First-principles data

PBE+D3(BJ) gives AlGa3B4N4As4 (space group P-6m2, #187) a cell parameter a of 6.564 Å, a length of lattice vector c of 6.670 Å, a volumetric mass density of 4.237 g/cm³ and a ⟨d_NN⟩ of 1.888 Å.
PBEsol predicts that AuLi4 (space group R-3m) has a volumetric mass density of 4.278 g/cm³, a ⟨d_NN⟩ of 2.782 Å, a cell parameter a of 2.919 Å, a length of lattice vector c of 35.46 Å and an average of the 12 shortest interatomic distances from the Li site of 2.940 Å.